Calculated properties

When InCu2BSe4 (space group I-4) is calculated with r2SCAN, quasi-harmonic to first order, the r²SCAN linear thermal expansion coefficient αc at room temperature is 3.0 ppm/°C.
When Sc4GeTe4 (space group C2/m) is calculated with r2SCAN+rVV10, quasi-harmonic to first order, the r²SCAN linear thermal expansion coefficient αc at room temperature is 12.6 ppm/°C.
We ran r2SCAN, quasi-harmonic to first order on AlInO3 (space group P6_3/mmc) and found that its r²SCAN linear thermal expansion coefficient αc at room temperature is 2.5 ppm/°C.
We ran r2SCAN, quasi-harmonic to first order on ZrO2 (space group Pca21) and found that its r²SCAN linear thermal expansion coefficient αc at room temperature is 6.9 ppm/°C. In experiments on ZrO2 (tetragonal, P42/nmc), the linear thermal expansion coefficient is 11.4 10⁻⁶/K (along c, yttria-stabilised).
When Cu2CaO4 (space group I4_1/a) is calculated with r2SCAN, quasi-harmonic to first order, the r²SCAN linear thermal expansion coefficient αc at room temperature is 3.7 ppm/°C.
When Al2InAs3 (space group Cc) is calculated with r2SCAN+rVV10, quasi-harmonic to first order, the r²SCAN linear thermal expansion coefficient αc at room temperature is 4.7 ppm/°C.
We ran r2SCAN+rVV10, quasi-harmonic to first order on alpha-GeTe (space group R3m) and found that its r²SCAN linear thermal expansion coefficient αc at room temperature is 8.1 ppm/°C. Experimentally, GeTe (R3m) has a linear thermal expansion coefficient of 23 10⁻⁶/K (298 K).
We ran r2SCAN, quasi-harmonic to first order on ErSiO (space group R-3m) and found that its r²SCAN linear thermal expansion coefficient αc at room temperature is 10.3 ppm/°C.